First-principles data

WSe2 (P63/mmc), 2H polytype, in shear on (10-10) along [-12-10], other stresses relaxed
functional: r²SCAN+rVV10
length of the most stretched W–Se bond at 0% shear strain: 2.531 Å
length of the most stretched W–Se bond at 1.4% shear strain: 2.537 Å
length of the most stretched W–Se bond at 3.5% shear strain: 2.545 Å
length of the most stretched W–Se bond at 7% shear strain: 2.559 Å
length of the most stretched W–Se bond at 10.5% shear strain: 2.573 Å
length of the most stretched W–Se bond at 14% shear strain: 2.586 Å